Calculations on an H atom (neighbours In at 2.11 Å (which has 5 O); nearest O at 1.98 and 2.65 Å) at interstitial H (charge 0; as H on metal; nearest metals In at 2.1 Å, In at 2.7 Å, In at 2.8 Å, Zn at 3.0 Å and In at 3.4 Å) in reduced-density amorphous InGaZnO4 (ρ = 5.53 g cm⁻³) with LAK on r2SCAN geometries (remark: a learned potential made the glass; this form is never the stable one in HSE06) yield an isotropic ¹H hyperfine coupling of 974 MHz, a principal ¹H hyperfine value (smallest in size) of 969 MHz, a principal ¹H hyperfine value (middle in size) of 974 MHz and a principal ¹H hyperfine value (largest in size) of 979 MHz.